DFT results

According to r²SCAN+rVV10, Tl2CeTmSe4 (space group P2/m) has a VB1–VB2 splitting in the spin channel of the VBM of 0.54 eV and a splitting between the highest spin-up and highest spin-down valence states of 0.53 eV.

According to r²SCAN, Ag4MnGe2S7 (space group Cc, #9) has a VB1–VB2 splitting in the spin channel of the VBM of 0.03 eV.

According to r²SCAN+rVV10, K2Cu2USe4 (space group C2/m) has a VB1–VB2 splitting in the spin channel of the VBM of 0.29 eV.

According to r²SCAN+rVV10, CaAg2NpCl8 (space group P2/m, #10) has a VB1–VB2 splitting in the spin channel of the VBM of 0.07 eV.

At the r²SCAN level, CrCm2O6 (space group C2/c, #15) shows a VB1–VB2 splitting in the spin channel of the VBM of 0.01 eV.

At the r²SCAN+U+rVV10 level, α-chromium tetrafluoride (space group P42/mnm, #136) shows a VB1–VB2 splitting in the spin channel of the VBM of 0.00 eV.

At the r²SCAN+U level, Na2InCrF8 (space group Cmmm, #65) shows a VB1–VB2 splitting in the spin channel of the VBM of 0.00 eV and a splitting between the highest spin-up and highest spin-down valence states of 2.05 eV.

According to r²SCAN+rVV10, Pa6BCl15 (space group Im-3m, #229) has a VB1–VB2 splitting in the spin channel of the VBM of 0.00 eV.

According to r²SCAN+rVV10, Cs2TaNiS4 (space group Fddd, #70) has a VB1–VB2 splitting in the spin channel of the VBM of 0.06 eV.

At the r²SCAN+U+rVV10 level, PbMgMnBr6 (space group P-31c, #163) shows a VB1–VB2 splitting in the spin channel of the VBM of 0.21 eV.

According to r²SCAN, stranskiite (CuZn2(AsO4)2) has a VB1–VB2 splitting in the spin channel of the VBM of 0.27 eV.

According to r²SCAN+U, CoSO4·H2O (space group C2/c, #15) has a VB1–VB2 splitting in the spin channel of the VBM of 0.01 eV.

According to r²SCAN+rVV10, RbLi2PuCl6 (space group R-3) has a VB1–VB2 splitting in the spin channel of the VBM of 0.18 eV and a splitting between the highest spin-up and highest spin-down valence states of 2.65 eV.

At the r²SCAN+rVV10 level, K3La2CeTe6 (space group C2/m, #12) shows a VB1–VB2 splitting in the spin channel of the VBM of 0.82 eV and a splitting between the highest spin-up and highest spin-down valence states of 0.79 eV.

At the r²SCAN level, CuCd2(AsO4)2 (space group P-1, #2) shows a VB1–VB2 splitting in the spin channel of the VBM of 0.53 eV.

At the r²SCAN level, PdGaF5 (space group Immm, #71) shows a VB1–VB2 splitting in the spin channel of the VBM of 0.38 eV.

According to r²SCAN, copper(II) oxide (CuO) (space group I4/m, #87) has a VB1–VB2 splitting in the spin channel of the VBM of 0.15 eV.

At the r²SCAN+U level, Pr2CoPtO6 (space group P21/c, #14) shows a VB1–VB2 splitting in the spin channel of the VBM of 0.00 eV.

According to r²SCAN+U, ushkovite (MgFe2(PO4)2(OH)2·8H2O) has a VB1–VB2 splitting in the spin channel of the VBM of 0.01 eV.

According to r²SCAN, BaCuCrS3 (space group P21/m, #11) has a VB1–VB2 splitting in the spin channel of the VBM of 0.00 eV.

According to r²SCAN+U, CeMo2SbO9 (space group C2/c, #15) has a VB1–VB2 splitting in the spin channel of the VBM of 0.00 eV and a splitting between the highest spin-up and highest spin-down valence states of 2.29 eV.

According to r²SCAN+U, CoU2O6 (space group P321, #150) has a VB1–VB2 splitting in the spin channel of the VBM of 0.00 eV and a splitting between the highest spin-up and highest spin-down valence states of 0.11 eV.

At the r²SCAN+U level, LaCu3Fe4O12 (space group Im-3) shows a VB1–VB2 splitting in the spin channel of the VBM of 0.00 eV.

According to r²SCAN+U, CrHfF6 (space group I4/mmm) has a VB1–VB2 splitting in the spin channel of the VBM of 1.14 eV.

According to r²SCAN+rVV10, RbRuBrCl6 (space group P1, #1) has a VB1–VB2 splitting in the spin channel of the VBM of 0.50 eV.

At the r²SCAN+U+rVV10 level, KSrFeBr5 (space group C2/c) shows a VB1–VB2 splitting in the spin channel of the VBM of 0.00 eV.

According to r²SCAN, SrAl2Cm2O7 (space group I4/mmm, #139) has a VB1–VB2 splitting in the spin channel of the VBM of 0.11 eV.

According to r²SCAN, Ba2RuO3 (space group Immm, #71) has a VB1–VB2 splitting in the spin channel of the VBM of 0.66 eV.

According to r²SCAN, Ba5Ru2O9(O2) (space group C2/c) has a VB1–VB2 splitting in the spin channel of the VBM of 0.00 eV.

At the r²SCAN+rVV10 level, Tl3YPu2Te6 (space group C2/m, #12) shows a VB1–VB2 splitting in the spin channel of the VBM of 0.04 eV.

According to r²SCAN+U+rVV10, MnPdCl6 (space group P-31m, #162) has a VB1–VB2 splitting in the spin channel of the VBM of 0.00 eV.

According to r²SCAN, AgZn3(CO3)4 (space group C2, #5) has a VB1–VB2 splitting in the spin channel of the VBM of 0.02 eV.